CaMgN (R3m, no. 160) was studied in r²SCAN, where its volume equals 19.3 Å³/atom.